{"formula": "tetragonal Li2Cd3SnSb4", "sg": "P4/mmm", "xc": "DFT-r2SCAN", "formation energy [eV per atom]": 0.0}
{"formula": "BaCu2Si", "sg": "R-3m", "case": "wavelength: 555, thickness: 10", "xc": "DFT-PBEsol", "yellowness b*": 9, "chroma C*": 9, "share of sunlight that a flat surface absorbs [%]": 45, "transmittance of daylight through a film 10 nm thick [%]": 40, "width of the hyperbolic range of photon energy [eV]": 0.00, "contrast of the reflectance between polarisations at 555 nm [points]": 14}
{"formula": "monoclinic KB2F7", "sg": "C2", "xc": "DFT-r2SCAN", "remark": "without LO-TO splitting", "highest zone-center phonon frequency [cm⁻¹]": 1225}
{"formula": "tetragonal Li4FeSb2", "sg": "P4_122", "xc": "DFT-r2SCAN", "hole mass in the lightest direction [mₑ]": 0.35, "hole mass in the heaviest direction [mₑ]": 0.88, "density-of-states mass of the holes [mₑ]": 0.87, "holes' distance to the next band at their edge [eV]": 0.34, "holes' least distance to the next band, among the states near their edge [eV]": 0.13, "distance from the holes' edge to the other spin's [eV]": 0.00}
{"formula": "orthorhombic YOsH3", "sg": "Cmcm", "xc": "DFT-PBEsol", "volume [Å³ per atom]": 10}
{"formula": "orthorhombic Na2SnI4", "sg": "Cmcm", "xc": "r2SCAN+rVV10 with independent particles and HSE06's gap, where absorption reaches 1 per μm", "remark": "by direct transitions alone, 0.06 eV above the indirect gap", "photon energy at which absorption reaches 1 per μm [eV]": 2.07}
{"formula": "trigonal YThCCl2", "sg": "P3m1", "xc": "r2SCAN+rVV10, from the Fermi surface", "mean plasma frequency [eV]": 2.71}
{"formula": "tetragonal Hf2PdH2", "sg": "I4/mmm", "xc": "DFT-r2SCAN", "volume [Å³ per atom]": 12}
{"formula": "NbBrCl3", "sg": "C2/m", "xc": "r2SCAN+rVV10", "computed Kane energy of the transition across the least direct gap [eV]": 0.03}
{"formula": "rhombohedral SrSn2As2", "sg": "R-3m", "xc": "HSE06 with spin-orbit coupling", "computed band gap [eV]": 0.0}
{"formula": "trigonal Li7F", "sg": "P-3m1", "xc": "r2SCAN+rVV10", "net magnetic moment [μB per atom]": 0.0}
{"formula": "tetragonal Sr2SiAs2F2", "sg": "P-4m2", "xc": "r2SCAN+rVV10", "volume [Å³ per atom]": 20}